First-principles data

monoclinic HfO2 in P21/c, Y on Hf's site next to interstitial H, charge -1, spin 1/2, about C1 symmetry, nucleus: Hf with 7 O at 2.04 to 2.26 Å, 5.64 Å from the atom with the most spin / PBEsol on HSE06 geometries (remark: hardly checked against measurements for such a metal; this charge is never the stable one; the orbital term is left out, and may be large; the isotropic part lacks core polarization) / A_iso(¹⁷⁷Hf): 17.1 MHz / ¹⁷⁷Hf anisotropic hyperfine parameter b (A∥ = a + 2b): -0.50 MHz
hafnium zirconate in No. 7, Si–W defect pair (SiHf–WHf), polar orthorhombic phase, Hf and Zr in alternate (001) planes, charge 0, spin 1, about C1 symmetry, nucleus: Hf with 7 O at 2.03 to 2.30 Å, 3.74 Å from the atom with the most spin / r2SCAN on HSE06 geometries (remark: hardly checked against measurements for such a metal; the isotropic part lacks core polarization) / A_iso(¹⁷⁷Hf): 2.84 MHz / ¹⁷⁷Hf anisotropic hyperfine parameter b (A∥ = a + 2b): 0.28 MHz